Calculated properties

vdW-DF-cx run on LaCu2Sb2S2O4 (space group Fmmm, No. 69) finished: DOS near EF (about ±0.4 eV) = 0.367 states/eV per atom
GGA-PBEsol run on Zr6RuBi2 (space group P31m, No. 157), Ti substituting for Zr (13-fold site), 1 in 18 finished: DOS near EF (about ±0.4 eV) = 0.939 states/eV per atom
r²SCAN run on rock-salt cerium monoantimonide, Bi substituting for Sb, 1 in 16 finished: DOS near EF (about ±0.4 eV) = 0.835 states/eV per atom, spin polarization P close to the Fermi level = 83.80 %, net spin magnetization integrated over the cell = 15.32 μ_B, highest spin moment of any atom = 0.920 μ_B
DFT-LDA run on WSnS4 (space group P1, No. 1) finished: DOS near EF (about ±0.4 eV) = 0.439 states/eV per atom
r²SCAN run on TaMn2Ga (space group Fm-3m, No. 225), Ti substituting for Ta, 1 in 8 (remark: doubtful) finished: DOS near EF (about ±0.4 eV) = 0.588 states/eV per atom, spin polarization P close to the Fermi level = -5.75 %, net spin magnetization integrated over the cell = 39.79 μ_B, highest spin moment of any atom = 3.199 μ_B
SOGGA run on ZnNbF6 (space group R-3, No. 148), neutral F self-interstitial, 32-atom cell (remark: doubtful: the average over energy may be far from the value at the Fermi level itself, and can even change the other way) finished: DOS near EF (about ±0.4 eV) = 0.832 states/eV per atom
HSE run on Ba6AgN (space group R-3, No. 148) finished: DOS near EF (about ±0.4 eV) = 0.883 states/eV per atom
mBEEF run on Mg2YSnN (space group P4/mmm, No. 123), neutral Mg self-interstitial, 30-atom cell finished: DOS near EF (about ±0.4 eV) = 0.220 states/eV per atom